Simulation summary

amorphous InGaZnO$_4$, O atom (bonded to 1 In, 1 Ga and 1 Zn; 3.30 Å from the defect) at interstitial H (charge -1; as H on metal; nearest metals Zn at 1.7 Å, Zn at 1.7 Å, Zn at 2.6 Å, Zn at 2.8 Å and Zn at 3.3 Å) by DFT (r2SCAN) (remark: not checked against measurements; a learned potential made the glass; usually not the lowest form at this charge; includes a lasting rearrangement of the glass; without the cell's charged background, about 0.2 eV higher per unit of positive charge; with the core hole its sign may differ) → initial-state O 1s core-level shift (CLS) from the mean O binding energy in the defect-free film -0.31 eV, defect-induced initial-state shift in the O 1s binding energy of the same atom 0.14 eV